Compound  Symmetry  Case  Functional  Result
HfSe2  -  sheet, on the lattice of NbSe2  DFT-PBEsol  mean nearest-neighbour (NN) spacing 2.608 Å; geometric thickness (center to center of the outermost atoms) 3.410 Å; ⟨d⟩ from the Hf site to its 6 NNs 2.608 Å
TlGaTi$_{2}$S$_{6}$  Pmm2, orthorhombic  uniaxial [100] strain of -1.5%, laterally clamped  DFT-PBEsol  mean nearest-neighbour (NN) spacing 2.329 Å; distance from titanium to the closest atom in its first coordination shell 2.129 Å; longest Ti bond length in the first coordination shell 2.578 Å
GeSiN$_{2}$O  P2$_{1}$, monoclinic  +1.5% equibiaxial strain in (010), other strain components zero  DFT-PBEsol  mean nearest-neighbour (NN) spacing 1.705 Å; distance from silicon to the closest atom in its first coordination shell 1.640 Å; longest Si bond length in the first coordination shell 1.747 Å
CaZnO2  P3m1  on the lattice of CdZnO2  DFT-PBE  mean nearest-neighbour (NN) spacing 2.062 Å; ⟨d⟩ from the Ca site to its 4 NNs 2.197 Å
PbSi$_{5}$C$_{5}$Sn  P3m1, trigonal  cell parameters taken from GeSi$_{5}$C$_{5}$Sn  DFT-PBEsol  mean nearest-neighbour (NN) spacing 1.922 Å; ⟨d⟩ from the Pb site to its 4 NNs 2.693 Å
TaSe$_{2}$  -  ultrathin sheet, +2.4% in-plane biaxial strain  DFT-PBE  mean nearest-neighbour (NN) spacing 2.635 Å; geometric thickness (center to center of the outermost atoms) 3.304 Å; distance from selenium to the closest atom in its first coordination shell 2.635 Å; longest Se bond length in the first coordination shell 2.635 Å
MgTlH3  Pm-3m  +3% biaxial strain in the (110) plane, other dimensions held  DFT-PBE  mean nearest-neighbour (NN) spacing 2.217 Å; distance from thallium to the closest atom in its first coordination shell 2.856 Å; longest Tl bond length in the first coordination shell 2.942 Å
Hf$_{5}$Al$_{2}$C$_{3}$  R$\bar{3}$m, rhombohedral  +1.5% equibiaxial strain in (0001), other strain components zero  DFT-PBE  mean nearest-neighbour (NN) spacing 2.433 Å; distance from aluminum to the closest atom in its first coordination shell 3.039 Å; longest Al bond length in the first coordination shell 3.336 Å
Al$_{3}$B$_{5}$C  Amm2, orthorhombic  cell parameters taken from Mg$_{3}$B$_{5}$C  DFT-PBE  mean nearest-neighbour (NN) spacing 1.954 Å; ⟨d⟩ from the Al site to its 12 NNs 2.476 Å
Zn2SnSiO6  R3  +2.4% biaxial strain in the (0001) plane, other dimensions held  DFT-PBEsol  mean nearest-neighbour (NN) spacing 1.897 Å; distance from oxygen to the closest atom in its first coordination shell 1.801 Å; longest O bond length in the first coordination shell 2.078 Å
ZrSnSSe3  -  sheet  DFT-PBE  mean nearest-neighbour (NN) spacing 2.630 Å; geometric thickness (center to center of the outermost atoms) 3.256 Å; a-axis lattice constant 3.776 Å; b lattice parameter 6.679 Å; ⟨d⟩ from the Zr site to its 6 NNs 2.699 Å
CoPtNi$_{2}$Si$_{4}$  Pm, monoclinic  +2% equibiaxial strain in (010), other strain components zero  DFT-PBE  mean nearest-neighbour (NN) spacing 2.331 Å; distance from cobalt to the closest atom in its first coordination shell 2.297 Å; longest Co bond length in the first coordination shell 2.880 Å
CsGa$_{7}$  R$\bar{3}$m, rhombohedral  uniaxial [0001] strain of +2%, laterally clamped  DFT-r2SCAN  mean nearest-neighbour (NN) spacing 2.744 Å; distance from cesium to the closest atom in its first coordination shell 3.845 Å; longest Cs bond length in the first coordination shell 4.387 Å
NbS2  -  sheet, +3% uniaxial strain in its plane, at right angles to a shortest lattice vector, other dimensions held  DFT-PBE  mean nearest-neighbour (NN) spacing 2.489 Å; geometric thickness (center to center of the outermost atoms) 3.091 Å; distance from sulfur to the closest atom in its first coordination shell 2.489 Å; longest S bond length in the first coordination shell 2.507 Å
Ba2TiSnO6  P4/mmm  +3% uniaxial strain along [100], other dimensions held  DFT-PBEsol  mean nearest-neighbour (NN) spacing 2.184 Å; distance from barium to the closest atom in its first coordination shell 2.866 Å; longest Ba bond length in the first coordination shell 2.952 Å
γ-AlH$_{3}$  -  -4.5% equibiaxial strain in (010), other strain components zero  DFT-PBEsol  mean nearest-neighbour (NN) spacing 1.681 Å; distance from aluminum to the closest atom in its first coordination shell 1.647 Å; longest Al bond length in the first coordination shell 1.773 Å